Calculated properties

excess P atom in non-crystalline W$_{36}$Si$_{14}$N$_{50}$, seeded in the largest open-volume sites and relaxed, site-averaged by DFT-r2SCAN (remark: a learned potential made the glass) => net atomic charge of P at its resting site from Bader analysis -0.41 e, Bader atomic volume of P in the relaxed resting position 17.2 Å^3, on-site magnetic moment of phosphorus in its relaxed configuration 0 Bohr magnetons, equilibrium distance between P and the closest atom 2.09 Å
zircon-type HfSiO$_4$, complex of P incorporated on the Si sublattice and interstitial H, charge 0, atom: P with 1 H at 1.39 Å and 4 O at 1.61 to 1.67 Å, part of the defect by DFT-r2SCAN => ground-state q$_{Bader}$(P) 3.56 e
zinc-blende InP (F$\bar{4}$3m), complex of Mg incorporated on the In sublattice and a P monovacancy, charge 0, atom: P with 1 Mg at 2.45 Å and 3 In at 2.54 to 2.55 Å, 2.5 Å from the defect by DFT-r2SCAN (remark: the vacancy's electrons may be shared out unevenly) => ground-state q$_{Bader}$(P) -1.11 e, defect-induced change in the Bader charge on phosphorus -0.29 e
zinc-blende GaP (F-43m), N on P's site next to interstitial H, charge -1, atom: P with 4 Ga at 2.33 to 2.41 Å, 2.8 Å from the defect by DFT-r2SCAN => ground-state q$_{Bader}$(P) -0.79 e, defect-induced change in the Bader charge on phosphorus 0.01 e